First-principles data

With PBEsol+D3, we obtain for a Ga substitutional on Zn (Ga_Zn) (site 6 of 6) in Zn3CdS2Te2 (Cm) (sublattice concentration 1/12) (remark: doubtful: the moment doesn't fit the electron count, so bands are partly filled on this k-mesh) a cell spin magnetic moment of 0.555 Bohr magnetons and a max. atomic spin moment m_s of 0.164 Bohr magnetons. With DFT (LDA), we obtain for a Ge substitutional on O (Ge_O) (site 3 of 3) in BaNb2O6 (barium metaniobate) (Pbam) (8.33% Ge-doped) a cell spin magnetic moment of 0.000 Bohr magnetons and a max. atomic spin moment m_s of 0.000 Bohr magnetons. Calculations on a Se substitutional on S (Se_S) (site 2 of 4) in NbSn2VS8 (P2/m) (sublattice concentration 1/16) with HISS yield a cell spin magnetic moment of 4 Bohr magnetons and a max. atomic spin moment m_s of 1.821 Bohr magnetons. Calculations on the neutral Pb vacancy (V_Pb) in LiNbO3-type PbZnO3 (40-atom host supercell) with MS0 yield a cell spin magnetic moment of 4 Bohr magnetons and a max. atomic spin moment m_s of 0.662 Bohr magnetons. With DFT (LDA), we obtain for a Co substitutional on Ge (Co_Ge) in kesterite-type ZnCu2GeTe4 (sublattice concentration 1/4) (remark: doubtful: the moment doesn't fit the electron count, so bands are partly filled on this k-mesh) a cell spin magnetic moment of 2.047 Bohr magnetons and a max. atomic spin moment m_s of 1.746 Bohr magnetons. With DFT (LDA), we obtain for a Bi substitutional on Pt (Bi_Pt) in MgAgAs-type PtTiGe (25% Bi-doped) a cell spin magnetic moment of 3.062 Bohr magnetons and a max. atomic spin moment m_s of 0.479 Bohr magnetons. Calculations on a neutral Ga-on-Sb antisite (site 2 of 2) in Ga3Al3As4Sb2 (Pmm2) (24-atom cell) with r2SCAN+rVV10 (remark: doubtful) yield a cell spin magnetic moment of 0.465 Bohr magnetons and a max. atomic spin moment m_s of 0.079 Bohr magnetons. With BLYP, we obtain for a Pt substitutional on Ni (Pt_Ni) in nickel orthosilicate spinel (sublattice concentration 1/8) a cell spin magnetic moment of 13.99 Bohr magnetons and a max. atomic spin moment m_s of 1.570 Bohr magnetons. Calculations on a Li substitutional on Sc (Li_Sc) in zircon-type scandium vanadate (sublattice concentration 1/6) with r2SCAN+rVV10 (remark: doubtful) yield a cell spin magnetic moment of 0.499 Bohr magnetons and a max. atomic spin moment m_s of 0.195 Bohr magnetons. Calculations on a Pt substitutional on In (Pt_In) in In2Si2O7 (indium disilicate) (C2/m) (sublattice concentration 1/6) with DFT-r2SCAN yield a cell spin magnetic moment of 1 Bohr magnetons and a max. atomic spin moment m_s of 0.603 Bohr magnetons. Calculations on N substituting for O (site 1 of 4) in Cu4Ga3AlO8 (P-3m1) (12.5% N) with r2SCAN+D3(BJ)-ATM yield a cell spin magnetic moment of 1 Bohr magnetons and a max. atomic spin moment m_s of 0.528 Bohr magnetons. Calculations on I substituting for S (site 1 of 3) in Li5GaS4 (P21/m) (1 in 16) with DFT-PBEsol yield a cell spin magnetic moment of 1 Bohr magnetons and a max. atomic spin moment m_s of 0.232 Bohr magnetons. With DFT-r2SCAN, we obtain for a Ti substitutional on Ga (Ti_Ga) (site 2 of 2) in Ga4CaO7 (C2/c) (sublattice concentration 1/8) a cell spin magnetic moment of 0.944 Bohr magnetons and a max. atomic spin moment m_s of 0.576 Bohr magnetons. Calculations on a Zn substitutional on Pd (Zn_Pd) (next to 12 Pd) in Pd3Co (P4/mmm) (sublattice concentration 1/24) with DFT-HSE06 (remark: doubtful) yield a cell spin magnetic moment of 24.22 Bohr magnetons. With r2SCAN+rVV10, we obtain for La substituting for Ba in Ba2PbB6O12 (R-3) (1 in 4) a cell spin magnetic moment of 1 Bohr magnetons and a max. atomic spin moment m_s of 0.166 Bohr magnetons. Calculations on Ti substituting for V in Mg3V2O8 (Cmce) (1 in 4) with DFT-r2SCAN yield a cell spin magnetic moment of 1 Bohr magnetons and a max. atomic spin moment m_s of 0.314 Bohr magnetons. Calculations on the neutral F vacancy (Vac_F) in cubic perovskite VCsF3 (40-atom host supercell) with r2SCAN+D3(BJ) yield a cell spin magnetic moment of 1 Bohr magnetons and a max. atomic spin moment m_s of 2.598 Bohr magnetons. With DFT-r2SCAN, we obtain for a C substitutional on N (C_N) (site 1 of 3) in Ga5InN3As3 (P3m1) (sublattice concentration 1/12) (remark: doubtful: the moment doesn't fit the electron count, so bands are partly filled on this k-mesh) a cell spin magnetic moment of 0.825 Bohr magnetons and a max. atomic spin moment m_s of 0.086 Bohr magnetons. Calculations on a P substitutional on O (P_O) (site 2 of 5) in MoLi4O5 (P-1) (sublattice concentration 1/20) with DFT-PBEsol yield a cell spin magnetic moment of 1 Bohr magnetons. With TM, we obtain for the neutral P vacancy (V_P) (site 1 of 4) in Al3NP2 (P3m1) (48-atom host supercell) (remark: doubtful) a cell spin magnetic moment of 0.500 Bohr magnetons and a max. atomic spin moment m_s of 0.021 Bohr magnetons. With optB86b-vdW, we obtain for neutral antisite Ti on the Na sublattice (Ti_Na) in Na2TiF6 (sodium hexafluorotitanate) (P-31m) (27-atom host supercell) a cell spin magnetic moment of 3 Bohr magnetons and a max. atomic spin moment m_s of 1.060 Bohr magnetons. Calculations on the neutral Sb vacancy (V_Sb) in CoThSb (F-43m) (48-atom host supercell) with DFT-PBEsol (remark: doubtful: the moment doesn't fit the electron count, so bands are partly filled on this k-mesh) yield a cell spin magnetic moment of 0.667 Bohr magnetons and a max. atomic spin moment m_s of 0.022 Bohr magnetons. With PBEsol+SOC, we obtain for a Mn substitutional on Ge (Mn_Ge) in scheelite-type zirconium germanate (sublattice concentration 1/4) a cell spin magnetic moment of 2.999 Bohr magnetons, a max. atomic spin moment m_s of 2.589 Bohr magnetons and a maximum absolute m_orb over all atomic sites of 0.032 Bohr magnetons. With SCAN+rVV10, we obtain for a F substitutional on O (F_O) (site 2 of 2) in a sheet of ScOI (scandium oxyiodide) (sublattice concentration 1/8) (remark: doubtful: the moment doesn't fit the electron count, so bands are partly filled on this k-mesh) a cell spin magnetic moment of 0.568 Bohr magnetons and a max. atomic spin moment m_s of 0.118 Bohr magnetons. Calculations on a Co substitutional on Fe (Co_Fe) in FeLa2NaO6 (R-3) (sublattice concentration 1/4) with vdW-DF-cx yield a cell spin magnetic moment of 11 Bohr magnetons and a max. atomic spin moment m_s of 2.282 Bohr magnetons. Calculations on an Y substitutional on Ru (Y_Ru) in Ru2SrO6 (P-31m) (16.7% Y-doped) with DFT-r2SCAN yield a cell spin magnetic moment of 1.002 Bohr magnetons and a max. atomic spin moment m_s of 1.785 Bohr magnetons. Calculations on the neutral Mg vacancy (V_Mg) (site 3 of 4) in ZnMg7O8 (Pmmm) (32-atom host supercell) with DFT-r2SCAN yield a cell spin magnetic moment of 2 Bohr magnetons and a max. atomic spin moment m_s of 0.285 Bohr magnetons. Calculations on the neutral Bi vacancy (V_Bi) (4-fold site) in Bi3Mg4Cs (P4/mmm) (32-atom host supercell) with DFT-r2SCAN yield a cell spin magnetic moment of 1 Bohr magnetons and a max. atomic spin moment m_s of 0.087 Bohr magnetons. Calculations on the neutral Mn self-interstitial (Mn_i) in ZnMnF4 (Pnc2) (24-atom host supercell) with LDA+U (remark: not the ground state) yield a cell spin magnetic moment of 25 Bohr magnetons and a max. atomic spin moment m_s of 4.685 Bohr magnetons. With r2SCAN+rVV10, we obtain for Pt substituting for Al in AlSb (F-43m) (1 in 27) (remark: doubtful: the moment doesn't fit the electron count, so bands are partly filled on this k-mesh) a cell spin magnetic moment of 1.25 Bohr magnetons and a max. atomic spin moment m_s of 0.267 Bohr magnetons. With DFT-PBEsol, we obtain for a Mn substitutional on Co (Mn_Co) (site 1 of 2) in Co3Ru7 (P-6m2) (16.7% Mn-doped) (remark: doubtful) a cell spin magnetic moment of 5.766 Bohr magnetons. Calculations on the neutral Y vacancy (V_Y) in MnCrY2O6 (P21/c) (40-atom host supercell) with DFT-PBEsol (remark: not the ground state) yield a cell spin magnetic moment of 25 Bohr magnetons and a max. atomic spin moment m_s of 2.937 Bohr magnetons.